Calculated properties

Q: What does AM05 give for B2AsN (Cm) (remark: doubtful: it includes the strain energy of another functional's geometry)?
A: The E_mix (ref. BAs and BN, both P63mc) is 500.2 meV atom⁻¹.